Computed values

Calculations on BiIn2Au6 (space group C2/m) with LDA (remark: doubtful: it includes the strain energy of another functional's geometry) yield an E_form of -0.02 eV per atom.
Calculations on SeO3 (space group P-421c) (at 2 GPa) with evGW0@r2SCAN yield a theoretical min. direct gap of 5.691 eV.
Calculations on GaHfSc (space group P4/nmm) (on the lattice of ScHfSn) with WC yield a density of electronic states g(E) within roughly 0.2 eV on either side of the Fermi level of 0.939 states/eV per atom.
Calculations on Ta3W2Al6 (space group Cmmm) with PET-OMAD-S (machine-learned potential) yield an average volume per atom of 15.7 A^3/atom.
With PBEsol, we obtain for AgCd2SbSe4 (space group Cm) an average volume per atom of 27.2 A^3/atom.
With PBEsol, we obtain for Fe4CoTl5 (space group P4/mmm) a magnetization M of 1.01 μB/atom.
With PBEsol, we obtain for Al3InAs4 (space group Pc) a theoretical VBM–CBM gap of 1.22 eV.
Calculations on MoNbSe4 (space group R3m) (at 1.5 GPa) with r2SCAN+rVV10 yield a density of electronic states g(E) within roughly 0.2 eV on either side of the Fermi level of 0.453 states/eV per atom.